Simulation summary

Calculations on Si substituting for Co at the asymmetric 61.9° grain boundary (1 -5 5)/(-7 -1 1) (Σ17) in fluorite CoSi2 (lowest-energy of the configurations sampled, 1.98 antisite atoms nm⁻²) with PBEsol + Landauer transport (remark: the same calculation in r2SCAN missed its lab check on pure metals' clean boundaries; a lower structure may exist; may not be converged) yield an area-specific resistance of 1.58 fΩ m², a mean reflection coefficient for electrons arriving from the (1 -5 5) grain of 56.2 %, a mean reflection coefficient for electrons arriving from the (-7 -1 1) grain of 55.9 % and a Landauer conductance per unit cross-sectional area of 0.3534 ×10¹⁵ S/m². With r2SCAN with semicore states, we obtain for an O atom (bonded to 1 Ga and 2 Zn at 1.80 to 1.88 Å) in amorphous In-Ga-Zn oxide (In:Ga:Zn = 1:3:6) (defect-free, quenched sample 3) (remark: such values missed their lab check; a learned potential made the glass) a ¹⁷O quadrupolar coupling constant C_Q of 4.99 MHz. Calculations on an S atom (in F3S; bonded to 3 F, and to Ni of the surface) of reacted SF6 (split into F3S (on Ni) and 3 × F (on Si)) on pristine (010) facet of Pnma NiSi (smallest lattice constant b) (θ = 0.89 nm⁻²) with RPBE ΔSCF on r2SCAN+rVV10 geometries (remark: not checked against measurements; the thin slab distorts; the surface is metastable, as it has a lower form; other products may be lower) yield a S 2p3/2 BE shift from S with 6 bonded F neighbors in SF6 vapor (WF of the adsorbate-free surface added) of -7.69 eV. With PBE0-D3(BJ)//ωB97X-D3(BJ), we obtain for the gas-phase electron-impact dissociative ionization e + CF2I2 → CFI2⁺ + F + 2e a thermodynamic threshold (T = 0 K) of 12.28 eV. With PBEsol on r2SCAN geometries, we obtain for the model's only Si atom bonded to two O, two W and one Si in the amorphous SiO2 in a stack of amorphous SiO2 sandwiched between W(110) electrodes with 1.8 additional O atoms/nm² (remark: atoms' shifts narrowly missed their lab check; one small model of the interface; the stack has a lower, rebuilt form; the shift's zero is unsure by a few tenths of an eV; the frozen core made Si's shifts 12% too large in test molecules) an initial-state Si 2p binding-energy shift (relative to the mean line 3 to 5.5 Å from the metal in the amorphous SiO2) of -0.69 eV. With ωB97X-D3(BJ), we obtain for the gas-phase protolysis Ir(acac)(CO)2 + N2H4 → Ir(NH2NH)(CO)2 + Hacac (Hacac: acetylacetone (enol), acac: acetylacetonate) an entropy change of the reaction at 298 K and 1 bar of 28.1 J/(mol K) and a vibrational zero-point term in Δ_rH of -0.1 kJ mol⁻¹. Calculations on the gas-phase oxidative addition of HCl to IrCl3 to form IrHCl4 with ωB97X-D3(BJ) yield an internuclear distance R(Cl-H) of the ruptured bond in the reaction product of 2.75 angstrom, a Mayer bond order of the broken Cl-H bond in the product of 0.03, a length of the newly formed Ir–Cl bond in the product of 2.27 angstrom, a Mayer bond order of the new Ir-Cl bond in the product of 0.92, a length of the newly formed Ir–H bond in the product of 1.53 angstrom and a Mayer bond order of the new Ir-H bond in the product of 0.92. Calculations on Bi2Pt3Se2 [I2_13] (relaxed using the r2SCAN functional) with LAK yield a Sharvin conductance per unit area through the (001) plane of 0.232 ×10¹⁵ S/m², a Sharvin conductance per unit area through the (110) plane of 0.227 ×10¹⁵ S/m² and a Sharvin conductance per unit area through the (111) plane of 0.229 ×10¹⁵ S/m². Calculations on amorphous InGaO_x with In/Ga = 2/1 (atomic ratio) with HSE06 (remark: a learned potential made the glass; this method's gaps are too narrow, to judge by measurements; larger cells give narrower gaps) yield a computed gap measured between the tail states of 2.44 eV. Calculations on a surface Mo atom (bonded to 10 Mo, and to 2 F of the adsorbate; 0.1 Å above the adsorbate-free surface's top heavy atom) beside reacted ClF3 (split into Cl (on Mo) and 3 × F (on Mo)) on Mo(110) (clean surface) (θ = 0.89 nm⁻²) with RPBE ΔSCF on r2SCAN+rVV10 geometries (remark: its lab check passed, but had no case like this; other products may be lower) yield an E_B(Mo 3d5/2) (E_F = 0, calibrated to one experimental line) of 227.91 eV and a Mo 3d5/2 CLS relative to the substrate component of 0.01 eV. With r2SCAN, we obtain for B at the coincidence interface of Ir(111) with N-terminated TiN(111) (one solute atom per 1.02 nm², matched at 16:13 surface cells, rotated by 13.9°, TiN strained by 0.8% and 0.8%) (remark: this method missed its lab check; an idealized interface, with no sites tried inside the TiN) a change in ideal work of separation per segregant atom, Rice-Wang thermodynamic model, segregant on the Ir fracture surface (negative if embrittling) of -0.32 eV and a segregation-induced change in ideal work of fracture per unit area, solute ending up on the Ir fracture surface of -0.05 J/m^2. With PBEsol on HSE06 geometries, we obtain for Si at the Ga position adjacent to an In monovacancy (Si_Ga–V_In) in IGZO [P2/m] (Ga and Zn ordered in rows, charge -1, spin 1/2, on the In site with 6 O at a mean 2.19 Å, about C1 symmetry, nucleus: In with 6 O at 2.09 to 2.25 Å, 2.24 Å from the atom with the most spin) (remark: the isotropic part lacks core polarization) an isotropic hyperfine coupling constant a_iso for ¹¹⁵In of -80.7 MHz and an axial hyperfine parameter b for indium-115 (with A∥ = a + 2b) of -1.73 MHz. With r2SCAN+rVV10, we obtain for the etch step *ReF4 + *F → ReF5(g) (the Re is an adatom, and takes F from the terrace) on Re(0001) with 1.0 F per nm² on its terrace (1.05 nm² cell) (remark: not checked against measurements; a higher saddle may lie on the way; the open-shell product is less sure) a largest cumulative energy rise from any state to a later one on the reaction and desorption pathway of 4.24 eV. Calculations on CN adsorbed on Ir(111) precovered with 3.9 C per nm² (1.03 nm² cell) with RPBE//rev-vdW-DF2 (remark: the same calculation in rev-vdW-DF2 missed its lab check on clean surfaces; the search may have missed a lower arrangement of the layer) yield a ΔE_f (vs. CH4(g), NH3(g), H2(g)) of 3.11 eV and a change in adsorption energy relative to the clean surface (positive = weaker binding) of 0.18 eV. With RPBE on rescaled r2SCAN geometries, we obtain for an isolated 0.51 nm thick (110) slab of copper [Fm-3m] (4-layer slab) (remark: not checked against measurements) an E − E_bulk per atom at 0 K of 0.390 eV atom⁻¹ and an effective surface energy γ_eff at 0 K (excess energy per nominal area) of 1.31 J/m^2. With r2SCAN+rVV10, we obtain for a Mg interstitial defect (Mg_i) in zinc-blende aluminum antimonide a Bader charge of the Mg atom in charge state +2 of 1.62 e.